First-principles data

Calculations on Hg5SSeTe3 [R3m, rhombohedral] (-1.6% (0001) biaxial strain) with SOGGA yield a strain-induced change in total energy of 3.964 meV/atom and an average of the two in-plane principal stresses (tension taken as positive) of -1.265 GPa.
Calculations on AgNi2InSb [P3m1] with r2SCAN+rVV10 yield a density of states within about 0.2 eV of the Fermi energy of 0.339 states/eV per atom.